At the r2SCAN+rVV10 level, the band of the torsion of OH bonded to Si (one mode per cell) at the reacting site after the step Hf-O-H* + HfCl4 → Hf-O-HfCl3* + HCl (earlier: HfCl4 binds at O-H and loses Cl as HCl, then H2O replaces the grafted group's Cl with OH, releasing HCl (three times)) on hydroxylated (101) face of α-cristobalite SiO2 with 4.9 OH nm⁻² present as single silanols (1.6 nm² surface cell) (remark: such values missed their lab check in r2SCAN+rVV10; the product may have lower forms; less sure, as it couples to atoms that were held) shows a harmonic wavenumber of 501 cm-1.
At the TASK level, a silicon vacancy close to the Si(001)/Si3N4 interface (2.5 Å on the Si side of interface 1, site bonded to 4 Si atoms) (remark: one site in one model; shallow levels aren't counted; includes a wider rearrangement of the stack; the carrier is trapped on other atoms nearby; its rebonding leaves an atom further out short of a bond) shows a stable charge with the Fermi level at the VBM of Si of 1 e and a stable charge with the Fermi level at the CBM of Si of -2 e.
At the DLPNO-CCSD(T)/CBS//B3LYP-D4 plus ωB97M-V/SMD solvation level, aqueous Si-O scission with H3PO4 as the etching species (SiF3-OSiH3 cluster for SiO2) (1 further explicit water, etchant at 1 mol/L, a second alternative to the lowest path found, associative path) (remark: this method missed its lab check) shows a Gibbs energy barrier at 25 °C (largest rise from the reactants or any minimum reached first) of 65.7 kJ/mol.
According to r2SCAN on HSE06 geometries, Ta_i in corundum (alumina) (charge +2, spin 1/2, about Ci symmetry, nucleus: O with 4 Al at 1.90 to 2.22 Å and 1 Ta at 2.08 Å, 2.08 Å from the atom with the most spin, mean of 2 alike) (remark: this charge is never the stable one; in a test radical the isotropic part was over 25% off the all-electron value) has an isotropic ¹⁷O hyperfine coupling a of -3.41 MHz and an axial ¹⁷O hyperfine coupling b (A∥ = a + 2b) of -5.08 MHz.
At the PBEsol level, the band of the rock of CH3 bonded to C (mixed with the C-C stretch of CH3 bonded to C; 2 modes per cell) at the reacting site after the step N-H* + Ru(EtCp)(dmpd) → N-Ru(EtCp)* + Hdmpd (dmpd = 2,4-dimethylpentadienyl) on (0001) surface of β-Si3N4 bearing 6.0 NH2 and 6.0 NH per square nanometer (1.5 nm² surface cell) (remark: not checked against measurements; the product may have lower forms) shows an infrared intensity (per cell, field normal to the surface) of 0.7 km/mol.
At the LAK ΔSCF on r2SCAN geometries level, a Ru atom (bonded to 1 O at 1.93 Å and 9 Ru at 2.55 to 2.77 Å; bonded to the added O; 4.1 Å into the electrode from the electrode's other outer plane) at interstitial O (3.5 Å into the electrode from the electrode's outer plane) in a stack of amorphous SiO2 between Ru(0001) electrodes with 1.1 more O per nm² (remark: atoms' shifts narrowly missed their lab check; one small model of the interface) shows a core-level Ru 3d binding-energy shift (relative to the same atom without the defect) of 0.23 eV.
According to r2SCAN+rVV10, the ligand transfer F* + Al(CH3)3 → CH3* + AlF(CH3)2, which hands CH3 to a top Hf atom (originally bonded to 6 F; already with 2 CH3 in place of as many F) on HfF4(100) (1.52 nm² cell) (remark: the saddle covers only part of the step; the saddle may be that of another motion) has a zero-point correction to the activation barrier (from the adsorbed state) of 0.00 eV and a zero-point correction to the transition-state energy (relative to the separated reactants) of 0.10 eV.
At the r2SCAN+rVV10 with HSE06 band edges level, C_Mg in magnesium zinc selenide (MgZnSe2) (P-4m2, tetragonal) (chemically ordered alloy) (remark: the host's gap may be too narrow) shows a transition level above valence band (+2/+1) of 1.03 eV, a transition level below conduction band (+2/+1) of 1.91 eV, a transition level above valence band (+1/0) of 1.40 eV, a transition level below conduction band (+1/0) of 1.55 eV, a transition level above valence band (0/-1) of 1.82 eV and a transition level below conduction band (0/-1) of 1.12 eV.
At the dielectric-dependent r2SCAN hybrid on r2SCAN geometries level, interstitial Be at the B core of the 30° Shockley partial in BAs (F-43m) (Burgers vector 1/6⟨112⟩, line along ⟨110⟩, glide plane (111), core structure: glide set, with its core atoms paired along the line, one defect per 13.5 Å of line) (remark: the same calculation in r2SCAN missed its lab check in Si) shows a binding energy to the dislocation (positive if they attract, Fermi level at mid-gap, charge 0 at the core and +2 in the bulk) of 2.82 eV.
According to r2SCAN with HSE06 band edges, Ni_Nb in ferroelectric lithium niobate (R3c, rhombohedral) (growth conditions chosen to minimise the dopant's formation energy, chemical potentials of -1.31 eV (Ni) and -7.72 eV (Nb) referenced to the elements) (remark: not checked against measurements) has a formation energy with Fermi level in mid gap of 2.18 eV.
At the DD-PBE0 on HSE06 geometries level, the (Be_Al–Ge_Al) defect complex in wurtzite aluminum nitride (charge +1, spin 1/2, about C1 symmetry, nucleus: Al with 4 N at 1.87 to 1.90 Å, 1.89 Å from the atom with the most spin) shows a quadrupole coupling eQVzz/h of ²⁷Al of 5.11 MHz and a net spin on the atom (in its Voronoi cell) of -0.002 electrons.
At the r2SCAN ΔSCF level, a Zn atom (neighbours O at 1.93, 1.94, 2.00 and 2.00 Å; nearest metal Ga at 3.00 Å) in a-In–Ga–Zn–O with cation ratio In:Ga:Zn = 1:4:1 (defect-free, melt-quenched sample 4) (remark: not checked against measurements; a learned potential made the glass) shows a core-level Zn 2p binding-energy shift (relative to its element's mean in the defect-free film) of -0.29 eV.
According to r2SCAN+rVV10//rev-vdW-DF2, the dissociation of adsorbed SiH3Cl into adsorbed SiH3 and Cl on CO-precovered Ni/Si-terminated NiSi(111) (8.6 CO/nm²) (supercell area of 1.16 nm²) (remark: the same calculation in rev-vdW-DF2 missed its lab check on clean surfaces' barriers; the barrier may be too high, as the path starts above the reactants' lowest state; the surface itself rearranges; the layer rearranges into a higher form than its reference, and a lower one may exist) has an energy of the transition state relative to the gas-phase reactant of 1.89 eV.
According to HSE06 on r2SCAN geometries, an In atom (with a share of the trapped electrons; neighbours O at 2.13, 2.15, 2.16 and 2.18 Å; nearest metal Ga at 2.55 Å; 2.09 Å from the defect) at an O vacancy (charge 0; the missing O was bonded to 2 In and 1 Ga; nearest metals Ga at 1.4 Å, In at 2.1 Å, In at 2.5 Å, Ga at 2.9 Å and Ga at 3.3 Å) in amorphous In-Ga-O with In:Ga = 1:2 (remark: such values missed their lab check, which had only other elements; a learned potential made the glass; the sign means little, as η is near 1) has a quadrupole coupling C_Q of ¹¹⁵In of -262 MHz and a field-gradient asymmetry η of 0.98.
At the HSE06 + one-dimensional multiphonon theory level, As_O in wurtzite zinc oxide (P6_3mc, hexagonal) (spin state with total moment 1 μB for defect charge +4 and 0 μB for defect charge +3) (remark: it has rearranged away from the named sites; one charge is never the lowest (negative U); the same atoms are lower as another defect; an unsure charge correction; the repulsion is overstated; such values missed their lab check badly, and real capture can be far faster) shows a direct multiphonon capture cross-section at 300 K (hole capture at charge +3) of 9.2e-24 cm², a direct multiphonon capture cross-section at 450 K (hole capture at charge +3) of 1.4e-22 cm², a direct multiphonon capture coefficient at 300 K (hole capture at charge +3) of 8.3e-17 cm³/s and an activation energy of the capture cross-section near 300 K (hole capture at charge +3) of 0.19 eV.
At the DD-RSH-CAM level, Se_C in boron carbide (B4C) (Cm, monoclinic) (at the 2a Wyckoff position with 6 B nearest neighbours, average distance 1.74 Å) shows a distance from the Se atom to its nearest neighbour, B (charge +2) of 1.89 Å, a displacement of the Se atom from the lattice site (charge +2) of 0.16 Å, a distance from the Se atom to its nearest neighbour, B (charge 0) of 1.87 Å, a displacement of the Se atom from the lattice site (charge 0) of 0.57 Å, a distance from the Se atom to its nearest neighbour, B (charge -2) of 1.91 Å and a displacement of the Se atom from the lattice site (charge -2) of 0.77 Å.
At the r2SCAN level, an O atom (bonded to 3 Ga; 2.43 Å from the defect) at an O vacancy holding two H (charge 0; as two H on metals; the missing O was bonded to 2 Ga and 1 Zn; nearest metals Ga at 1.7 Å, Zn at 1.8 Å, Ga at 2.1 Å, Ga at 3.0 Å and Ga at 3.3 Å) in amorphous Ga-Zn-O with Ga:Zn = 2:1 (remark: not checked against measurements; a learned potential made the glass; with the core hole its sign may differ) shows an initial-state O 1s binding-energy shift (relative to its element's mean in the defect-free film) of -0.30 eV and an initial-state O 1s binding-energy shift (relative to the same atom without the defect) of 0.11 eV.
At the HSE06 ΔSCF on r2SCAN geometries level, a Ga atom (neighbours O at 1.82, 1.85 and 1.87 Å; H at 1.57 Å; nearest metal In at 3.24 Å; 1.57 Å from the defect) at interstitial H (charge -1; as H on metal; nearest metals Ga at 1.6 Å, In at 2.4 Å, In at 3.1 Å, In at 3.3 Å and Ga at 3.6 Å) in amorphous In-Ga-O with In:Ga = 3:1 (remark: not checked against measurements; a learned potential made the glass; usually not the lowest form at this charge; includes a lasting rearrangement of the glass; without the cell's charged background, about 0.2 eV higher per unit of positive charge) shows a core-level Ga 2p binding-energy shift (relative to its element's mean in the defect-free film) of 0.06 eV.
At the RPBE//rev-vdW-DF2 level, N2 adsorbed on Rh(111) precovered with 1.9 (MeCp) per nm² (1.57 nm² cell) (remark: the same calculation in rev-vdW-DF2 missed its lab check on clean surfaces; the clean surface's cell may differ in width) shows a change in adsorption energy from the clean surface (positive if weaker) of 0.05 eV.
According to PBEsol, the tetragonal (P42/nmc) phase of ZrO2 doped with Y on 12.5% of cation sites, with 3.12% of the O sites vacant for charge compensation (epitaxial constraint: polar phase (001), biaxial strain 0%, orientation of lowest energy for this phase, 1 SQS, Zr28Y4O62) (remark: not checked against measurements; the tetragonal cell is distorted, and is tetragonal only on average) has a computed band gap (counting any defect levels) of 3.80 eV.
At the DD-RSH-CAM level, Se_S in zinc-blende cadmium sulfide (F-43m, cubic) (remark: a charge may not be stable; a further charge may be stable) shows a highest stable charge of 2 e and a lowest stable charge of 0.00 e.
According to rev-vdW-DF2//r2SCAN+rVV10, the reaction AsH2C(CH3)3(g) + CH3* → AsHC(CH3)3* + CH4(g) (exchange with a surface group; the molecule's H atom bonds to the surface group's C atom, and the rest of the molecule stays on the surface) at a surface Ga atom on otherwise clean GaSb(110) surface (neighbouring Sb site occupied by H, cell area 1.58 nm²) (remark: not checked against measurements) has an adsorption energy before reaction (negative if bound) of -0.82 eV, a reaction energy (from the separated reactants to the separated products) of -0.90 eV, a reaction energy (from the separated reactants to the adsorbed products, before desorption) of -1.06 eV and a desorption energy of the gaseous product of 0.15 eV.
At the RPBE//rev-vdW-DF2 level, Ir(CH2CHCH2)(CO)3* dissociation into Ir(CH2CHCH2)(CO)2* and CO* on Ir(211) with 7.7 preadsorbed NH per nm² (supercell area of 1.82 nm²) (remark: an adsorbed state may be short-lived; it may split as it lands) shows an activation barrier from the adsorbed reactant of 0.02 eV.
At the PBEsol at r2SCAN's lattice level, the (B_Ga–Li_i) defect complex in hexagonal gallium nitride (charge +1, Cs symmetry, local vibrational mode: the 3rd highest of 9, in a phonon gap) (remark: its lab check passed, but had no case like this) shows a harmonic wavenumber of 515 cm-1.
According to DD-PBE0 on HSE06 geometries, Co on Ti's site in tetragonal SrTiO3 (I4/mcm) (charge 0, spin 1/2, about C1 symmetry, nucleus: O with 1 Ti at 1.92 Å, 1 Co at 1.94 Å and 4 Sr at 2.67 to 2.78 Å, 1.94 Å from the atom with the most spin) (remark: some of the distortion may be the host's own) has an isotropic ¹⁷O hyperfine coupling a of -2.19 MHz, an axial ¹⁷O hyperfine coupling b (A∥ = a + 2b) of -4.54 MHz, a quadrupole coupling eQVzz/h of ¹⁷O of -4.79 MHz and a net spin on the atom (in its Voronoi cell) of 0.010 electrons.
According to r2SCAN+rVV10, the etch step (*NH)2(*O)Si(OH) + HCl(g) → (*NH)2SiCl(OH) + *OH (HCl breaking the Si-O back bond) on Si2N2O (amorphous, surface groups per nm²: 1.7 NH2, 3.4 OH, 3.4 NH) (reacting Si: initial d(Si-O) = 1.62, 1.66 Å, d(Si-N) = 1.70, 1.73 Å, 1.66 Å bond broken, 1.18 nm² supercell) (remark: not checked against measurements; a proton is already shared or passed in the adsorbed state; one patch of a glass that a learned potential made; one site of one small amorphous model; the surface is metastable, as it has a lower form) has an adsorption energy before reaction (negative if bound) of -0.83 eV.
At the r2SCAN on r2SCAN+rVV10 geometries level, a vacuum-separated ZrO2 (011) slab containing 8 cation planes and constructed from the non-centrosymmetric orthorhombic structure (space group Pca2_1) (polar axis along c, 4 H2O adsorbed on each surface and 1 H⁺ transferred from the positive to the negative surface per 38 Å² cell) (remark: not checked against measurements; some molecules are loosely bound and turn easily; sensitive to the arrangement of H) shows a vacuum level at the polarization's positive face minus that at its negative face of 1.32 eV.
According to ωB97M-V//ωB97X-D3(BJ), the gas-phase dissociative electron attachment e⁻ + CoCp(NMe3) → Co(NMe3) + Cp⁻ (remark: not checked against measurements) has a thermochemical threshold energy at 0 K of 1.70 eV.
At the r2SCAN level, HfN (Fm-3m) (in shear on (111) along [11-2], other stresses relaxed) shows a strain normal to the plane (at 1.4% shear strain) of 0.0 %, a strain normal to the plane (at 3.5% shear strain) of 0.1 %, a strain normal to the plane (at 7% shear strain) of 0.5 %, a strain normal to the plane (at 10.5% shear strain) of 1.1 %, a strain normal to the plane (at 14% shear strain) of 1.9 % and a strain normal to the plane (at 17.5% shear strain) of 2.9 %.
At the r2SCAN on r2SCAN+rVV10 geometries level, a C atom (bonded to 3 H and Si; one of 3 alike) of intact adsorbed SiHMe3 on amorphous HfO2 with 6.7 F per nm² (coverage 0.84 per nm²) (remark: one small patch, and a learned potential made the glass; the surface is metastable, as it has a lower form) shows a Bader charge of C (ground state) of -0.75 e, a Bader charge of C (with the core hole, counting its charge) of -1.42 e, an adsorbate's gain of Bader electrons with the core hole (which overstates the charge transfer) of 0.08 and a range of the initial-state C 1s shifts over the like atoms (highest less lowest) of 0.11 eV.
According to PBE0-D3(BJ)/SMD//B3LYP-D4, neutral hydrolysis of the Si–C bond of the SiC or SiCO model cluster Si(OH)3-CH2SiH3 in water (+6 explicit H2O, pure H2O, associative) (remark: this method missed its lab check; in ωB97M-V/SMD it lies below a neighboring minimum, so is no barrier from that side) has a Gibbs energy of the first transition state relative to the separated reactants (Si-O forms, 25 °C) of 66.8 kJ/mol.
At the PBEsol with spin–orbit coupling + Landauer transport level, N at the Σ3 (110) twist grain boundary in bcc W (interstitial, 2.35 solute atoms per nm²) (remark: the same calculation in r2SCAN missed its lab check on pure metals' clean boundaries; the functionals differ widely on the added resistance; may not be converged) shows a specific resistance added to the clean boundary's of -0.080 fΩ m², a specific resistance of 1.57 fΩ m², a mean electron reflection probability of 54.0 % and a Landauer conductance per area of 0.3449 ×10¹⁵ S/m².